Computed values

Q: What does DFT (LDA) give for Ge substituting for Sb (Ge_Sb) in Sc2AsSb (space group R-3m) (1 of 7 replaced)?
A: The N(E) within ~0.4 eV of EF is 0.264 states/eV per atom.

Q: What does DFT (LDA) give for the (100) surface of Nb2W2Mo3 (space group C2/m) (14.9 Å film)?
A: The N(E) within ~0.2 eV of EF is 0.728 states/eV per atom.

Q: What does DFT-r2SCAN give for the (010) facet of In2TeMoO8 (space group Cmmm) (3.5 Å thick layer)?
A: The mean nearest-neighbour distance is 1.992 Å and the vertical distance between the film's topmost and bottommost nuclei is 2.506 Å.

Task: estimate the DFT-PBEsol result for the (110) facet of VHf4N4 (space group I4/m) (19.5 Å thick layer).
Answer: N(E) within ~0.2 eV of EF 0.447 states/eV per atom

Q: What does DFT-HSE06 give for Cl substituting for Se in Zr3Ti3CoSe2 (space group P-62m) (16.7% Cl)?
A: The N(E) within ~0.4 eV of EF is 0.488 states/eV per atom.

Q: What does DFT-PBEsol give for a neutral H vacancy defect (Vac_H) (10-fold site) in La2PoH4 (space group R-3m) (supercell size: 49 atoms, reference: pure elements)?
A: The formation energy is 1.2 eV.

Task: estimate the TPSS result for a neutral Nb-on-Au antisite (Nb_Au) in AuNb2Ta3 (space group P4/mmm) (calculated in a cell of 24 atoms).
Answer: N(E) within ~0.4 eV of EF 0.934 states/eV per atom

Task: estimate the DFT-PBEsol result for ZnMgGeSiO6 (space group Cc).
Answer: average electron effective mass 0.38 m_0

Q: What does DFT (LDA) give for a neutral Pb vacancy defect (Vac_Pb) (site 2 of 3) in SnPb3Se3Te (space group P4mm) (supercell size: 32 atoms, reference: pure elements) (remark: doubtful: it includes the strain energy of another functional's geometry)?
A: The formation energy is 1.7 eV.

Q: What does DFT-r2SCAN give for a neutral Pt-on-Zn antisite (Pt_Zn) (9-fold site) in Zn5PtY2 (space group P21/m) (calculated in a cell of 32 atoms)?
A: The N(E) within ~0.4 eV of EF is 0.472 states/eV per atom.

Task: estimate the optB86b-vdW result for the (001) facet of InAuHf (space group Cmcm) (8.4 Å thick layer) (remark: doubtful: it includes the strain energy of another functional's geometry).
Answer: specific surface energy 1.5 J/m^2

Q: What does r²SCAN+D3(BJ) give for Se substituting for Te (Se_Te) (6-fold site) in a sheet of As4S3Te3 (1 of 6 replaced)?
A: The calculated max. energy gap near EF is 1.178 eV and the calculated highest occupied to lowest unoccupied eigenvalue gap is 1.178 eV.